First-principles data

According to r²SCAN, Hf<sub>Ga</sub>-C<sub>O</sub> in β-Ga<sub>2</sub>O<sub>3</sub> (charge -1, on the Ga site with 6 O at 1.94 to 2.08 Å and the O site with 4 Ga at 1.87 to 2.08 Å) (remark: such values missed their lab check, which had only other elements) has an initial-state Ga 2p binding-energy shift from the perfect crystal (one atom 2.3 Å from the defect's centre) of -0.76 eV, an initial-state Ga 2p binding-energy shift from the perfect crystal (one atom 2.4 Å from the defect's centre) of -0.73 eV and an initial-state Ga 2p binding-energy shift from the perfect crystal (one atom 2.6 Å from the defect's centre) of -1.08 eV.